DFT-PBEsol gives substitutional Hf on the Nb site (Hf_Nb) (site 3 of 3) in Nb₅V in C2/m (sublattice concentration 1/20) a substitution energy of 0.33 eV.

SCAN+rVV10 predicts that substitutional As on the Si site (As_Si) in Ir₃NiSi₂ in P4̄m2 (sublattice concentration 1/8) (remark: doubtful: it includes the strain energy of another functional's geometry) has a substitution energy of 1.20 eV.

DFT-r2SCAN predicts that substitutional As on the S site (As_S) in Zn₄S₂SeTe in P4̄m2 (sublattice concentration 1/8) has a substitution energy of 2.16 eV.

PET-OMat-S (machine-learned potential) predicts that Re substituting for Mn in Ti2MnPd9 in P4/mmm (1 in 4) has a substitution energy of 1.90 eV.

DFT-PBEsol gives I substituting for Cl in Tl3ClBr2 in C2/m (1 in 5) a substitution energy of 0.47 eV.

AM05 predicts that Ga substituting for Zn (site 2 of 2) in PtCu3Zn4 in Pmma (1 in 16) (remark: doubtful: it includes the strain energy of another functional's geometry) has a substitution energy of -0.10 eV.

DFT-PBEsol predicts that substitutional Hf on the Al site (Hf_Al) in tetragonal Pt₃Al in P4/mbm (sublattice concentration 1/8) has a substitution energy of -1.41 eV.

DFT-r2SCAN gives substitutional La on the Ca site (La_Ca) in Ca₂RuZn₃ in R3̄m (sublattice concentration 1/8) a substitution energy of -0.07 eV.

DFT-PBEsol predicts that substitutional H on the O site (H_O) (site 3 of 4) in SrB₄O₇ in Pmn2₁ (sublattice concentration 1/28) (remark: doubtful: the cell isn't fully relaxed) has a substitution energy of 7.14 eV.

DFT-HSE06 gives substitutional Si on the As site (Si_As) in SrIr₂As₂ in I4/mmm (sublattice concentration 1/10) a substitution energy of -0.52 eV.

r2SCAN+D3(BJ) predicts that Se substituting for S (site 1 of 4) in Hf2ZrNbS8 in P-3m1 (1 in 24) has a substitution energy of 0.55 eV.

MACE-MPA-0 (machine-learned potential) predicts that substitutional Au on the Sn site (Au_Sn) in Sn₂TiO₄ in P4₂/mbc (sublattice concentration 1/8) has a substitution energy of 2.30 eV.